Calculated properties

At the r²SCAN level, Bi4Rh7S4 in C2/m shows a density of 9.69 g/cc, a signed distance to the hull of all other phases (positive above) of 8 meV/atom, an E_coh of 4.34 eV/atom and a total DOS at the Fermi energy of 0.51 per eV per atom.
At the r²SCAN level, melilite-type ZnCa2Ge2O7 shows a density of 4.10 g/cc, a signed distance to the hull of all other phases (positive above) of 29 meV/atom and an E_coh of 5.13 eV/atom.
According to r²SCAN, In7Ba2Ge in P-4m2 has a density of 6.44 g/cc, a signed distance to the hull of all other phases (positive above) of 24 meV/atom, an E_coh of 2.95 eV/atom and a total DOS at the Fermi energy of 0.26 per eV per atom.
At the r²SCAN level, NbMnCo4 in F-43m shows a density of 8.57 g/cc, a signed distance to the hull of all other phases (positive above) of 21 meV/atom, an E_coh of 4.89 eV/atom and a total DOS at the Fermi energy of 0.86 per eV per atom.
According to r²SCAN, SnPdSe in P2_13 has a density of 7.96 g/cc, a signed distance to the hull of all other phases (positive above) of 10 meV/atom, an E_coh of 3.81 eV/atom and a total DOS at the Fermi energy of 0.12 per eV per atom.
According to r²SCAN, Ta5Si3 in P-62m (no spin) has a density of 12.89 g/cc, an E_coh of 7.27 eV/atom and a total DOS at the Fermi energy of 0.58 per eV per atom. Experimentally, Ta5Si3 (I4/mcm) has a density of 13.06 g/cm³ (given as specific gravity).
According to r²SCAN+U+rVV10, hematite (Fe2O3) has a density of 5.27 g/cc and a signed distance to the hull of all other phases (positive above) of -119 meV/atom. As measured, Fe2O3 (R-3c) has a density of 5.25 g/cm³ (hexagonal, 298 K).
At the r²SCAN level, ZnHgO2 in R-3m shows a density of 9.20 g/cc, a signed distance to the hull of all other phases (positive above) of 58 meV/atom and an E_coh of 2.87 eV/atom.